Computed values

zinc-blende ZnS (space group F-43m), temperature: 900, doping: 20 by a constant relaxation time in r²SCAN -> Seebeck coefficient with 10²⁰ electrons per cm³ at 900 K from the bands alone -88 μV/K, Seebeck coefficient with 10²⁰ holes per cm³ at 900 K from the bands alone 345 μV/K